Computed values

According to LAK, TaVSe5 [Pmc21] has a DOS within ~0.4 eV of EF of 0.378 states/eV per atom, a spin polarisation near the Fermi level of 29.78 % and a max. atomic spin moment ms of 1.536 μB.

At the r2SCAN level, In6LaLi [P4/mmm, #123] (remark: doubtful: the k-mesh, or the interpolation on it, may be too coarse; without LO-TO splitting) shows a top zone-centre optical mode of 210 cm^-1.

At the PET-OMAD-S (machine-learned potential) level, BiPb [P4/mmm, #123] (-1% (110) biaxial strain) shows a strain energy per atom of 0.521 meV per atom and an average in-plane stress (σxx + σyy)/2 (tensile > 0) of -0.279 GPa.

At the r2SCAN level, elpasolite Cs2NaYF6 [Fm-3m] (remark: doubtful) shows a hole effective mass mh* harmonically averaged over directions of 8.778 mₑ.

According to r2SCAN, beta-NaS [P63/mmc, #194] (+1% (0001) biaxial strain) has an electron band mass of 0.55 mₑ.

At the PBE+D3(BJ) level, AlPS2Te2 [C2, #5] shows a heat of formation of -0.27 eV per atom.

According to PBE, Ru4Ge3Si [R3] (+2% biaxial strain in the (0001) plane, other dimensions held) has a strain energy per atom of 14.24 meV per atom and an average in-plane stress (σxx + σyy)/2 (tensile > 0) of 7.780 GPa.

At the r2SCAN level, Al7GaAs8 [P-4m2, #115] shows a calculated minimum direct band gap of 1.802 eV.

At the PBEsol level, TiGe2 [I4/mmm, #139] (remark: doubtful: it includes the strain energy of another functional's geometry) shows a total energy with respect to the Fddd structure of 174.6 meV per atom.

According to PET-OMat-S+D3(BJ) (machine-learned potential), MoWS4 [P-6m2, #187] (+1% (0001) biaxial strain) has a softest optical mode frequency at q = 0 (negative if unstable) of 25.65 cm^-1.

At the PET-OMAD-S (machine-learned potential) level, B2NSb [P-6m2] (remark: doubtful: it includes the strain energy of another functional's geometry) shows a heat of formation of 1.59 eV per atom.

According to PBE, Zr2OsCu [P4/mmm] (+1.6% uniaxial strain along [110]) has a strain energy per atom of 2.202 meV per atom and a σ_uniaxial (tensile > 0) of 2.585 GPa.